Relaxed structures from a DFT study of an In vacancy near the interface of pseudomorphic In0.5Ga0.5As on InP(001)

They can include metastable forms and reference structures, such as a clean host or a free molecule. Learned potentials proposed many of the starting structures, and made any amorphous part.

A periodic cell (As56Ga24In71P40, net moment 1 μB), relaxed in r2SCAN:
191
Lattice="11.8138 0 0 0 11.8138 0 0 0 35.5036" pbc="T T T"
As 4.372 1.57 0.764
As 10.279 1.57 0.763
As 1.531 4.337 0.764
As 7.438 4.337 0.764
As 4.372 7.477 0.764
As 10.279 7.477 0.764
As 1.531 10.243 0.764
As 7.437 10.243 0.764
In 0 0.002 2.202
In 5.907 0.002 2.202
Ga 2.953 2.955 2.238
Ga 8.86 2.955 2.239
In 0 5.909 2.202
In 5.907 5.909 2.202
Ga 2.953 8.862 2.239
Ga 8.86 8.862 2.238
As 1.602 1.462 3.688
As 7.509 1.461 3.688
As 4.304 4.451 3.687
As 10.211 4.451 3.688
As 1.601 7.369 3.688
As 7.509 7.369 3.688
As 4.305 10.358 3.688
As 10.211 10.358 3.688
In 0.002 2.958 5.139
In 5.908 2.958 5.139
In 0 8.865 5.14
In 5.91 8.866 5.141
Ga 2.954 0.004 5.168
Ga 8.862 0.004 5.168
Ga 2.955 5.911 5.168
Ga 8.861 5.912 5.168
As 4.321 1.483 6.622
As 10.227 1.483 6.622
As 1.589 4.434 6.622
As 7.496 4.434 6.622
As 4.321 7.39 6.622
As 10.226 7.392 6.624
As 1.589 10.341 6.622
As 7.499 10.34 6.625
In 0.002 0.006 8.098
In 5.91 0.007 8.099
Ga 2.956 2.961 8.083
Ga 8.863 2.96 8.082
In 0.003 5.915 8.098
In 5.911 5.915 8.099
Ga 2.956 8.867 8.082
Ga 8.864 8.868 8.091
As 1.599 1.49 9.557
As 7.507 1.492 9.557
As 4.315 4.431 9.558
As 10.219 4.432 9.555
As 1.599 7.399 9.557
As 7.504 7.397 9.563
As 4.315 10.337 9.556
As 10.225 10.341 9.565
Ga 2.96 0.008 11.018
Ga 8.864 0.014 11.025
In 0.002 2.963 11.032
In 5.913 2.963 11.036
Ga 2.958 5.917 11.019
Ga 8.865 5.913 11.024
In 0.012 8.871 11.043
In 5.907 8.87 11.041
As 4.323 1.472 12.492
As 10.233 1.481 12.499
As 1.593 4.452 12.49
As 7.496 4.453 12.498
As 4.319 7.375 12.499
As 10.233 7.377 12.49
As 1.607 10.362 12.501
As 7.499 10.362 12.492
Ga 2.96 2.964 13.941
Ga 8.867 8.869 13.94
In 0.012 0.013 13.992
In 5.913 0.012 13.998
Ga 8.864 2.97 13.954
In 0.009 5.918 13.996
In 5.907 5.916 14.004
Ga 2.968 8.871 13.961
As 1.615 1.517 15.429
As 7.51 1.512 15.434
As 4.305 4.407 15.436
As 10.221 4.429 15.439
As 1.599 7.424 15.439
As 7.509 7.423 15.419
As 4.345 10.307 15.45
As 10.225 10.322 15.406
In 5.924 2.972 16.946
In 11.812 2.962 16.933
Ga 2.967 5.934 16.886
Ga 8.891 5.977 16.91
Ga 2.968 11.811 16.87
Ga 8.821 11.759 16.887
In 11.75 8.832 16.96
In 5.997 8.906 17.003
As 4.413 1.351 18.345
As 10.265 1.377 18.315
As 1.51 4.568 18.344
As 7.446 4.564 18.346
As 4.414 7.287 18.349
As 1.533 10.426 18.316
As 10.11 7.461 18.446
As 7.685 10.271 18.465
In 11.809 0.003 19.923
In 2.971 2.968 19.91
In 8.863 2.964 19.883
In 2.965 8.861 19.881
In 5.999 11.708 19.937
In 6.009 6.007 20.041
In 11.714 5.983 19.952
P 7.582 7.592 21.211
P 1.478 1.499 21.38
P 7.367 1.501 21.372
P 4.46 4.434 21.369
P 10.317 4.423 21.397
P 1.469 7.401 21.375
P 4.463 10.285 21.388
P 10.36 10.358 21.411
In 2.956 5.899 22.844
In 8.751 5.978 22.775
In 5.99 8.75 22.806
In 2.967 11.794 22.833
In 8.819 11.806 22.848
In 5.892 2.955 22.883
In 11.803 2.96 22.876
In 11.785 8.825 22.876
P 4.418 1.46 24.334
P 10.328 1.461 24.326
P 1.478 4.432 24.334
P 7.386 4.437 24.325
P 10.304 7.348 24.325
P 4.433 7.375 24.32
P 1.469 10.336 24.316
P 7.362 10.317 24.325
In 2.948 2.946 25.814
In 8.848 2.953 25.802
In 5.897 5.895 25.804
In 11.797 5.903 25.806
In 2.952 8.847 25.794
In 8.859 8.858 25.8
In 5.902 11.794 25.807
In 11.809 11.806 25.806
P 1.468 1.468 27.287
P 7.376 1.467 27.281
P 4.426 4.423 27.29
P 10.332 4.42 27.286
P 1.47 7.377 27.279
P 7.376 7.377 27.28
P 4.418 10.329 27.284
P 10.335 10.332 27.286
In 5.904 2.945 28.763
In 11.806 2.947 28.765
In 2.946 5.903 28.763
In 8.851 5.903 28.76
In 5.901 8.851 28.758
In 11.811 8.854 28.76
In 2.947 11.806 28.767
In 8.856 11.809 28.762
P 4.419 1.478 30.243
P 10.325 1.479 30.244
P 1.476 4.417 30.242
P 7.384 4.417 30.242
P 4.419 7.386 30.242
P 10.327 7.386 30.239
P 1.476 10.323 30.245
P 7.382 10.324 30.239
In 2.95 2.95 31.741
In 8.856 2.951 31.741
In 5.903 5.903 31.699
In 11.809 5.904 31.7
In 2.95 8.856 31.742
In 8.856 8.856 31.737
In 5.904 11.809 31.7
In 11.809 11.81 31.701
P 1.467 1.45 33.202
P 7.373 1.45 33.202
P 4.433 4.451 33.202
P 10.339 4.451 33.202
P 1.467 7.357 33.202
P 7.374 7.357 33.2
P 4.433 10.357 33.202
P 10.338 10.357 33.201
In 2.952 -0.001 34.709
In 5.905 2.952 34.656
In 11.812 2.953 34.656
In 2.951 5.906 34.709
In 8.858 5.906 34.708
In 5.905 8.859 34.655
In 11.811 8.859 34.655
In 8.858 11.812 34.708

A periodic cell (As56Ga24In71P40, charge -1, net moment 2 μB), relaxed in r2SCAN:
191
Lattice="11.8138 0 0 0 11.8138 0 0 0 35.5036" pbc="T T T"
As 4.374 1.57 0.76
As 10.28 1.57 0.76
As 1.532 4.338 0.76
As 7.439 4.338 0.76
As 4.374 7.477 0.76
As 10.28 7.477 0.76
As 1.532 10.244 0.76
As 7.439 10.244 0.76
In 0 0 2.202
In 5.907 0 2.201
Ga 2.953 2.954 2.236
Ga 8.86 2.954 2.237
In -0.001 5.908 2.201
In 5.906 5.907 2.202
Ga 2.953 8.861 2.237
Ga 8.86 8.861 2.236
As 1.602 1.46 3.688
As 7.508 1.46 3.689
As 4.304 4.447 3.688
As 10.211 4.448 3.689
As 1.601 7.367 3.689
As 7.509 7.367 3.688
As 4.305 10.354 3.689
As 10.211 10.354 3.688
In 0 2.954 5.145
In 5.906 2.953 5.145
In 5.907 8.861 5.146
In 11.812 8.861 5.146
Ga 2.953 0.001 5.171
Ga 8.86 0 5.171
Ga 2.953 5.907 5.171
Ga 8.859 5.908 5.171
As 4.318 1.477 6.628
As 10.226 1.477 6.626
As 1.588 4.431 6.628
As 7.494 4.431 6.626
As 4.319 7.384 6.626
As 10.223 7.385 6.628
As 1.587 10.338 6.626
As 7.496 10.337 6.628
In -0.001 0 8.111
In 5.907 0 8.11
Ga 2.953 2.954 8.093
Ga 8.86 2.954 8.089
In -0.001 5.908 8.11
In 5.907 5.908 8.11
Ga 2.953 8.861 8.089
Ga 8.86 8.861 8.095
As 1.595 1.486 9.568
As 7.504 1.486 9.564
As 4.31 4.422 9.568
As 10.215 4.422 9.564
As 1.596 7.394 9.565
As 7.499 7.393 9.571
As 4.309 10.327 9.565
As 10.221 10.329 9.571
Ga 8.858 0 11.032
Ga 2.951 5.909 11.031
Ga 8.861 5.907 11.032
Ga 2.954 11.812 11.031
In 5.909 2.953 11.051
In 11.81 2.955 11.051
In 0.005 8.861 11.058
In 5.9 8.861 11.058
As 4.321 1.457 12.503
As 10.225 1.462 12.507
As 7.494 4.446 12.507
As 1.585 4.45 12.503
As 4.307 7.366 12.513
As 10.225 7.367 12.503
As 1.598 10.355 12.513
As 7.494 10.354 12.503
Ga 2.953 2.954 13.943
In 0.002 0 14.015
Ga 8.86 2.954 13.957
In 5.904 5.907 14.015
In 11.812 5.911 14.018
Ga 2.953 8.861 13.977
Ga 8.86 8.861 13.952
In 5.908 11.81 14.018
As 1.61 1.51 15.436
As 7.508 1.502 15.446
As 4.296 4.397 15.436
As 10.212 4.405 15.445
As 7.509 7.413 15.431
As 10.21 10.309 15.431
As 1.574 7.429 15.464
As 4.332 10.293 15.464
In 11.81 2.949 16.946
In 5.91 2.958 16.946
Ga 2.953 5.922 16.878
Ga 8.866 5.931 16.903
Ga 2.953 11.8 16.878
Ga 8.854 11.791 16.904
In 5.968 8.861 17.005
In 11.752 8.86 17.005
As 4.391 1.351 18.349
As 1.515 4.556 18.349
As 10.292 1.363 18.352
As 7.428 4.545 18.352
As 4.388 7.265 18.358
As 10.132 7.38 18.44
As 7.588 10.34 18.44
As 1.518 10.457 18.358
In 2.953 2.954 19.904
In 8.86 2.954 19.88
In 2.953 8.861 19.879
In 5.971 5.968 20.037
In 11.748 5.963 19.959
In 5.972 11.759 19.959
In 11.749 11.754 20.037
P 7.548 7.55 21.193
P 10.171 10.172 21.193
P 1.47 1.495 21.383
P 7.391 1.499 21.396
P 4.436 4.413 21.383
P 10.329 4.409 21.396
P 1.458 7.425 21.39
P 4.448 10.297 21.39
In 2.949 5.918 22.834
In 8.794 5.982 22.756
In 6.003 8.791 22.782
In 11.717 8.931 22.781
In 8.926 11.74 22.756
In 2.957 11.804 22.834
In 5.909 2.955 22.878
In 11.811 2.953 22.878
P 4.425 1.465 24.332
P 10.323 1.453 24.311
P 1.481 4.443 24.332
P 7.397 4.456 24.311
P 4.449 7.388 24.299
P 10.324 7.383 24.295
P 1.457 10.334 24.299
P 7.396 10.339 24.295
In 0 -0.001 25.784
In 2.953 2.954 25.799
In 8.86 2.954 25.772
In 5.905 5.909 25.784
In 11.798 5.926 25.777
In 2.953 8.861 25.761
In 8.86 8.861 25.771
In 5.922 11.796 25.777
P 1.473 1.475 27.279
P 7.384 1.476 27.267
P 4.433 4.433 27.279
P 10.336 4.433 27.267
P 1.478 7.387 27.265
P 7.383 7.386 27.272
P 4.428 10.335 27.265
P 10.337 10.336 27.272
In 8.862 0.001 28.742
In 5.91 2.95 28.744
In 11.81 2.958 28.744
In 2.95 5.911 28.744
In 8.858 5.908 28.742
In 0.002 8.862 28.74
In 5.904 8.86 28.74
In 2.956 11.811 28.744
P 4.425 1.484 30.232
P 10.33 1.486 30.233
P 1.481 4.424 30.232
P 7.389 4.422 30.233
P 4.423 7.393 30.233
P 10.333 7.392 30.229
P 1.483 10.329 30.233
P 7.387 10.33 30.229
In 0 0.001 31.686
In 5.908 0 31.687
In 2.953 2.954 31.726
In 8.86 2.954 31.728
In 5.906 5.907 31.686
In 11.812 5.909 31.687
In 2.953 8.861 31.728
In 8.86 8.861 31.723
P 1.47 1.454 33.195
P 7.377 1.454 33.196
P 4.436 4.454 33.195
P 10.343 4.454 33.196
P 1.47 7.361 33.196
P 7.377 7.361 33.193
P 4.436 10.361 33.196
P 10.342 10.361 33.193
In 0 2.954 34.649
In 5.906 2.954 34.649
In -0.001 8.861 34.648
In 5.907 8.86 34.648
In 2.953 0.001 34.701
In 8.86 0 34.7
In 2.953 5.907 34.701
In 8.859 5.908 34.7

A periodic cell (As56Ga24In71P40, net moment 1 μB), relaxed in r2SCAN:
191
Lattice="11.8138 0 0 0 11.8138 0 0 0 35.5036" pbc="T T T"
As 4.37 1.574 0.767
As 10.277 1.573 0.765
As 1.529 4.341 0.767
As 7.435 4.343 0.765
As 4.372 7.481 0.765
As 10.277 7.481 0.768
As 1.529 10.249 0.765
As 7.436 10.248 0.767
In -0.001 0.011 2.213
In 5.906 0.011 2.212
Ga 2.951 2.966 2.247
Ga 8.858 2.967 2.245
In -0.001 5.917 2.213
In 5.907 5.92 2.215
Ga 2.952 8.873 2.246
Ga 8.858 8.873 2.248
As 1.592 1.482 3.7
As 7.499 1.483 3.696
As 4.295 4.469 3.698
As 10.202 4.469 3.699
As 1.593 7.388 3.697
As 7.499 7.392 3.703
As 4.296 10.376 3.699
As 10.202 10.376 3.699
Ga 2.946 0.029 5.184
Ga 8.851 0.031 5.181
In 5.9 2.981 5.156
In 11.806 2.982 5.161
Ga 2.945 5.936 5.182
Ga 8.853 5.937 5.185
In 5.901 8.894 5.164
In 11.806 8.887 5.156
As 4.304 1.517 6.641
As 10.207 1.516 6.641
As 1.573 4.471 6.643
As 7.479 4.468 6.639
As 4.301 7.423 6.638
As 10.21 7.425 6.645
As 1.573 10.374 6.638
As 7.48 10.387 6.647
In 11.797 0.041 8.118
In 5.895 0.058 8.135
Ga 2.942 3.001 8.106
Ga 8.843 3 8.106
In 5.894 5.954 8.118
In 11.801 5.954 8.129
Ga 2.938 8.904 8.104
Ga 8.847 8.913 8.108
As 1.573 1.535 9.573
As 7.477 1.56 9.602
As 4.292 4.483 9.584
As 10.191 4.478 9.583
As 1.575 7.45 9.591
As 7.477 7.453 9.576
As 4.291 10.38 9.578
As 10.2 10.388 9.592
Ga 2.929 0.054 11.035
Ga 2.94 5.971 11.05
Ga 8.835 5.978 11.039
Ga 8.834 0.065 11.052
In 11.792 3.006 11.054
In 5.896 3.054 11.094
In 5.886 8.922 11.069
In 11.796 8.923 11.083
As 4.291 1.527 12.496
As 10.188 1.547 12.527
As 1.56 4.511 12.508
As 4.292 7.44 12.542
As 10.194 7.424 12.53
As 1.576 10.417 12.538
As 7.479 10.408 12.525
As 7.454 4.593 12.563
Ga 2.932 3.021 13.932
In 5.866 0.062 13.997
In 11.77 0.066 14.014
Ga 8.827 3.072 13.956
In 11.793 5.967 14.022
Ga 2.94 8.928 13.999
Ga 8.832 8.907 13.984
In 5.9 6.085 14.125
As 1.56 1.587 15.418
As 7.481 1.587 15.394
As 4.28 4.472 15.428
As 10.167 4.519 15.493
As 1.558 7.47 15.483
As 4.329 10.354 15.479
As 10.171 10.358 15.456
As 7.441 7.661 15.63
Ga 2.94 0.074 16.804
In 5.877 3.003 16.898
In 11.767 2.998 16.938
Ga 2.962 5.971 16.885
Ga 8.785 6.033 16.929
Ga 8.702 11.808 16.864
In 11.768 8.941 16.978
In 6.04 9.343 17.304
As 10.241 1.332 18.293
As 4.4 1.36 18.305
As 1.543 4.549 18.34
As 4.448 7.37 18.281
As 1.596 10.445 18.339
As 7.461 4.519 18.35
As 10.219 7.386 18.524
In 6.006 11.406 19.479
In 2.968 2.918 19.868
In 8.846 2.868 19.873
In 5.929 5.949 19.888
In 2.974 8.798 19.89
As 8.778 8.911 19.922
In 11.776 11.748 19.881
In 0.004 5.863 19.996
P 7.327 1.24 21.15
P 4.5 4.375 21.346
P 7.559 7.417 21.343
P 10.311 10.104 21.327
P 4.507 10.276 21.302
P 1.469 1.42 21.352
P 10.352 4.308 21.378
P 1.518 7.334 21.404
In 5.947 2.78 22.73
In 8.828 11.721 22.745
In 3.01 5.827 22.84
In 5.959 8.846 22.821
In 3.006 11.747 22.775
In 0.031 2.873 22.872
In 8.931 5.82 22.851
In 0.034 8.746 22.895
P 7.392 4.317 24.237
P 4.452 1.408 24.288
P 10.329 1.361 24.262
P 1.508 4.374 24.32
P 4.497 7.325 24.283
P 1.512 10.291 24.286
P 7.416 10.292 24.328
P 10.354 7.304 24.361
In 2.987 2.891 25.785
In 8.879 2.876 25.754
In 0.038 5.837 25.822
In 5.945 5.815 25.757
In 2.996 8.804 25.764
In 8.876 8.808 25.814
In 0.018 11.748 25.774
In 5.924 11.767 25.792
P 1.489 1.422 27.253
P 7.401 1.432 27.266
P 4.455 4.38 27.261
P 10.346 4.357 27.256
P 1.514 7.342 27.264
P 7.393 7.31 27.258
P 4.447 10.288 27.263
P 10.361 10.29 27.274
In 0.019 2.901 28.746
In 8.882 5.851 28.747
In 5.924 8.805 28.741
In 2.968 11.768 28.747
In 5.93 2.912 28.752
In 2.983 5.864 28.751
In 0.029 8.816 28.75
In 8.88 11.774 28.753
P 4.434 1.45 30.224
P 10.344 1.45 30.234
P 1.494 4.387 30.221
P 7.401 4.388 30.234
P 4.438 7.357 30.234
P 10.347 7.352 30.22
P 1.495 10.296 30.234
P 7.398 10.29 30.22
In 2.967 2.926 31.731
In 8.875 2.926 31.739
In 0.016 5.877 31.691
In 5.923 5.88 31.699
In 2.968 8.833 31.738
In 8.876 8.83 31.727
In 0.013 11.785 31.698
In 5.92 11.783 31.689
P 1.476 1.438 33.196
P 7.38 1.434 33.194
P 4.44 4.436 33.195
P 10.35 4.438 33.196
P 1.475 7.343 33.196
P 7.386 7.346 33.196
P 4.443 10.345 33.196
P 10.346 10.34 33.194
In 0.008 2.943 34.658
In 5.914 2.942 34.657
In 2.962 5.897 34.71
In 8.87 5.899 34.71
In 0.007 8.849 34.658
In 5.916 8.851 34.658
In 2.962 11.806 34.71
In 8.867 11.803 34.709

A periodic cell (As56Ga24In71P40, charge -1), relaxed in r2SCAN:
191
Lattice="11.8138 0 0 0 11.8138 0 0 0 35.5036" pbc="T T T"
As 4.37 1.575 0.767
As 10.276 1.575 0.765
As 1.528 4.344 0.766
As 7.434 4.345 0.764
As 4.371 7.482 0.765
As 10.277 7.483 0.769
As 1.528 10.251 0.764
As 7.435 10.251 0.767
In 5.9 0.009 2.216
In 11.806 0.009 2.217
Ga 2.946 2.965 2.249
Ga 8.853 2.966 2.247
In 5.901 5.917 2.217
In 11.807 5.915 2.217
Ga 2.946 8.871 2.247
Ga 8.853 8.872 2.251
As 1.585 1.482 3.701
As 7.491 1.484 3.698
As 4.288 4.467 3.702
As 10.195 4.467 3.701
As 1.585 7.389 3.7
As 7.491 7.391 3.704
As 4.287 10.374 3.7
As 10.194 10.375 3.704
Ga 2.934 0.025 5.189
Ga 8.837 0.03 5.19
In 5.888 2.977 5.166
In 11.795 2.978 5.168
Ga 2.933 5.933 5.19
Ga 8.841 5.934 5.191
In 5.888 8.888 5.17
In 11.794 8.882 5.166
As 4.289 1.511 6.646
As 10.194 1.514 6.647
As 1.557 4.468 6.648
As 7.466 4.467 6.645
As 4.287 7.418 6.646
As 10.194 7.42 6.65
As 1.558 10.372 6.644
As 7.459 10.386 6.649
In 11.778 0.034 8.133
Ga 2.922 2.992 8.116
Ga 8.827 2.996 8.119
In 5.877 5.948 8.134
In 11.78 5.945 8.142
Ga 2.919 8.899 8.117
Ga 8.824 8.91 8.114
In 5.868 0.046 8.152
As 1.552 1.531 9.585
As 7.461 1.546 9.602
As 4.273 4.469 9.589
As 10.169 4.475 9.599
As 1.55 7.447 9.596
As 7.455 7.456 9.585
As 4.26 10.373 9.599
As 10.174 10.38 9.595
Ga 2.887 0.043 11.069
Ga 8.812 0.054 11.071
In 5.874 3.029 11.101
In 11.763 2.992 11.075
Ga 2.916 5.962 11.054
Ga 8.809 5.982 11.06
In 5.863 8.921 11.093
In 11.765 8.915 11.095
As 4.281 1.5 12.511
As 10.165 1.529 12.547
As 1.535 4.504 12.511
As 4.258 7.433 12.541
As 7.458 10.404 12.547
As 7.434 4.569 12.554
As 10.16 7.438 12.555
As 1.502 10.424 12.568
Ga 2.905 2.996 13.927
Ga 8.793 3.052 13.972
In 11.763 5.965 14.027
Ga 2.895 8.93 13.992
Ga 8.81 8.928 14.047
In 11.673 0.029 14.107
In 5.863 0.057 14.051
In 5.87 6.052 14.104
As 1.547 1.561 15.415
As 7.479 1.591 15.437
As 4.233 4.469 15.411
As 10.161 4.497 15.493
As 1.512 7.479 15.488
As 4.302 10.312 15.473
As 7.408 7.597 15.608
As 10.014 10.421 15.609
Ga 2.948 0.064 16.81
In 5.831 3.009 16.884
In 11.793 3.005 16.94
Ga 2.893 5.935 16.873
Ga 8.768 6.003 16.927
In 11.719 8.97 16.979
Ga 8.532 0.089 17.188
In 5.908 9.127 17.301
As 4.454 1.301 18.303
As 10.304 1.402 18.331
As 4.345 7.258 18.321
As 1.595 10.434 18.335
As 1.552 4.518 18.363
As 7.459 4.489 18.351
As 10.207 7.375 18.518
In 6.411 11.392 19.073
In 3.019 2.87 19.859
In 8.885 2.895 19.921
In 5.938 5.918 19.89
In 3.035 8.863 19.913
As 8.77 8.901 19.92
In 11.801 11.761 19.887
In 0.035 5.889 19.995
P 7.346 1.25 21.131
P 4.668 10.384 21.153
P 7.557 7.412 21.343
P 10.318 10.108 21.321
P 1.509 1.407 21.367
P 10.393 4.348 21.401
P 4.513 4.355 21.358
P 1.551 7.37 21.398
In 5.988 2.769 22.723
In 3.107 11.712 22.708
In 8.837 11.746 22.723
In 3.028 5.839 22.824
In 5.945 8.899 22.759
In 0.066 2.876 22.864
In 8.948 5.842 22.856
In 0.053 8.764 22.886
P 7.412 4.33 24.24
P 4.476 1.407 24.282
P 10.355 1.369 24.257
P 1.532 4.386 24.319
P 4.521 7.348 24.259
P 1.558 10.308 24.256
P 7.43 10.298 24.309
P 10.375 7.325 24.366
In 8.901 2.882 25.741
In 5.962 5.835 25.737
In 3.013 8.81 25.741
In 0.056 11.755 25.747
In 3.013 2.893 25.766
In 0.055 5.846 25.812
In 8.888 8.827 25.8
In 5.947 11.769 25.776
P 1.511 1.431 27.248
P 4.474 4.392 27.25
P 7.42 1.438 27.259
P 10.363 4.365 27.254
P 7.409 7.324 27.253
P 1.533 7.352 27.257
P 4.464 10.292 27.256
P 10.386 10.305 27.261
In 0.035 2.906 28.735
In 5.945 2.919 28.736
In 2.998 5.868 28.738
In 8.894 5.859 28.736
In 0.043 8.823 28.736
In 5.936 8.812 28.732
In 2.984 11.772 28.735
In 8.9 11.781 28.74
P 4.448 1.457 30.217
P 10.357 1.457 30.231
P 1.507 4.394 30.216
P 7.413 4.395 30.229
P 4.449 7.363 30.231
P 10.359 7.36 30.215
P 1.507 10.303 30.229
P 7.412 10.298 30.214
In 2.976 2.929 31.723
In 8.883 2.93 31.731
In 0.024 5.881 31.684
In 5.931 5.883 31.693
In 2.976 8.837 31.731
In 8.884 8.835 31.719
In 0.023 11.788 31.692
In 5.93 11.788 31.68
P 1.483 1.443 33.193
P 7.387 1.439 33.191
P 4.446 4.439 33.193
P 10.357 4.442 33.194
P 1.48 7.347 33.193
P 7.392 7.35 33.193
P 4.449 10.349 33.193
P 10.352 10.344 33.192
In 0.011 2.944 34.656
In 5.916 2.943 34.656
In 2.963 5.898 34.707
In 8.872 5.901 34.708
In 0.008 8.85 34.656
In 5.918 8.852 34.656
In 2.965 11.806 34.707
In 8.87 11.804 34.706

A periodic cell (As56Ga24In71P40, charge -3), relaxed in r2SCAN:
191
Lattice="11.8138 0 0 0 11.8138 0 0 0 35.5036" pbc="T T T"
As 4.379 1.567 0.763
As 10.286 1.567 0.763
As 1.538 4.335 0.763
As 7.445 4.335 0.763
As 4.379 7.474 0.763
As 10.286 7.474 0.762
As 1.538 10.242 0.763
As 7.445 10.242 0.763
Ga 2.958 2.95 2.241
Ga 8.864 2.95 2.241
In 0.004 5.904 2.208
In 5.911 5.904 2.208
Ga 2.958 8.857 2.242
Ga 8.864 8.857 2.241
In 0.004 11.811 2.208
In 5.911 11.811 2.208
As 1.605 1.459 3.691
As 7.511 1.459 3.691
As 4.308 4.444 3.691
As 10.215 4.444 3.691
As 1.605 7.366 3.691
As 7.512 7.366 3.691
As 4.308 10.351 3.691
As 10.214 10.351 3.691
In 0.002 2.951 5.157
In 5.909 2.951 5.157
Ga 2.956 5.905 5.179
Ga 8.863 5.905 5.179
In 0.001 8.858 5.157
In 5.91 8.859 5.157
Ga 2.955 11.812 5.179
Ga 8.862 11.812 5.179
As 4.319 1.473 6.629
As 10.226 1.473 6.629
As 1.589 4.432 6.629
As 7.496 4.432 6.629
As 4.32 7.38 6.629
As 10.226 7.379 6.63
As 1.588 10.339 6.629
As 7.496 10.339 6.63
Ga 2.954 2.952 8.102
Ga 8.861 2.952 8.102
In 0.001 5.906 8.128
In 5.909 5.907 8.128
Ga 2.954 8.859 8.102
Ga 8.861 8.859 8.103
In 5.906 11.812 8.129
In 11.812 11.811 8.128
As 1.594 1.489 9.568
As 7.503 1.489 9.569
As 4.312 4.417 9.568
As 10.217 4.417 9.568
As 1.597 7.397 9.57
As 7.501 7.399 9.571
As 4.308 10.323 9.57
As 10.218 10.321 9.571
Ga 2.957 5.908 11.046
Ga 8.863 5.911 11.046
Ga 2.948 11.812 11.046
Ga 8.856 11.809 11.046
In 5.909 2.956 11.075
In 11.81 2.951 11.075
In 0.003 8.859 11.081
In 5.903 8.861 11.081
As 10.224 1.447 12.506
As 4.316 1.454 12.504
As 1.589 4.454 12.504
As 7.494 4.461 12.506
As 4.314 7.361 12.518
As 10.226 7.362 12.513
As 1.59 10.36 12.518
As 7.493 10.358 12.513
In 5.897 -0.001 14.045
Ga 2.952 2.953 13.961
Ga 8.859 2.955 13.957
In 0.009 5.908 14.047
Ga 2.952 8.86 13.989
Ga 8.859 8.86 13.984
In 5.924 5.927 14.054
In 11.794 11.794 14.054
As 1.602 1.507 15.438
As 7.504 1.522 15.433
As 4.304 4.399 15.437
As 10.216 4.384 15.435
As 1.58 7.44 15.471
As 7.525 7.42 15.467
As 4.326 10.28 15.469
As 10.195 10.299 15.467
Ga 2.967 5.929 16.886
Ga 8.973 5.959 16.935
Ga 2.942 11.791 16.886
Ga 8.751 11.764 16.933
In 11.812 2.946 16.97
In 5.91 2.961 16.969
In 11.697 8.768 17.052
In 6.023 8.951 17.05
As 10.271 1.346 18.341
As 7.457 4.557 18.34
As 4.416 7.29 18.343
As 1.497 10.426 18.342
As 4.376 1.348 18.353
As 1.537 4.555 18.355
As 10.014 7.458 18.536
As 7.711 10.261 18.532
In 2.959 2.952 19.892
In 8.864 2.952 19.885
In 11.713 5.998 19.856
In 2.957 8.858 19.879
In 6.016 11.719 19.856
In 6.005 5.994 20.023
In 11.726 11.724 20.024
P 7.56 7.579 21.226
P 10.171 10.137 21.225
P 1.462 1.483 21.37
P 7.386 1.476 21.381
P 4.458 4.419 21.37
P 10.345 4.425 21.381
P 1.448 7.408 21.372
P 4.469 10.307 21.372
In 8.794 5.984 22.738
In 8.939 11.733 22.739
In 5.926 2.948 22.848
In 11.808 2.954 22.849
In 2.95 5.917 22.8
In 5.988 8.776 22.78
In 11.744 8.94 22.779
In 2.97 11.799 22.8
P 4.433 1.465 24.324
P 10.326 1.456 24.314
P 1.487 4.437 24.324
P 7.408 4.447 24.313
P 4.435 7.381 24.313
P 10.34 7.377 24.299
P 1.484 10.335 24.312
P 7.394 10.339 24.299
In 8.867 8.858 25.748
In 0.01 0 25.764
In 2.96 2.951 25.777
In 8.867 2.951 25.765
In 5.91 5.902 25.764
In 11.807 5.92 25.763
In 2.96 8.858 25.765
In 5.928 11.797 25.763
P 1.482 1.473 27.28
P 7.389 1.473 27.275
P 4.439 4.428 27.28
P 10.346 4.429 27.275
P 1.481 7.381 27.276
P 7.39 7.382 27.27
P 4.44 10.334 27.276
P 10.345 10.334 27.27
In 5.916 2.948 28.736
In 0.005 2.953 28.736
In 2.958 5.906 28.736
In 8.865 5.906 28.732
In 0.005 8.86 28.732
In 5.916 8.856 28.732
In 2.963 11.809 28.736
In 8.87 11.809 28.732
P 4.433 1.481 30.238
P 10.339 1.481 30.236
P 1.489 4.42 30.238
P 7.397 4.42 30.236
P 4.433 7.389 30.236
P 10.338 7.389 30.235
P 1.489 10.326 30.236
P 7.398 10.326 30.235
In 2.961 2.951 31.724
In 8.868 2.95 31.722
In 0.006 5.905 31.683
In 5.914 5.904 31.683
In 2.961 8.857 31.722
In 8.867 8.857 31.723
In 0.007 11.811 31.683
In 5.916 11.809 31.683
P 1.477 1.451 33.199
P 7.385 1.45 33.198
P 4.444 4.451 33.199
P 10.35 4.451 33.199
P 1.477 7.358 33.198
P 7.384 7.357 33.199
P 4.444 10.357 33.198
P 10.351 10.358 33.199
In 0.006 2.95 34.65
In 5.914 2.95 34.65
In 2.959 5.904 34.701
In 8.866 5.904 34.701
In 0.007 8.857 34.65
In 5.913 8.857 34.65
In 2.96 11.81 34.701
In 8.867 11.811 34.701
